Simulation summary

Within r²SCAN, initial state alone, monoclinic Bi3InTe6 (#10) (element: In) is found to have an average In 3d5/2 binding energy in the initial-state approximation of 444.59 eV and an initial-state ΔEB of In 3d5/2 (max − min over sites) of 1.01 eV.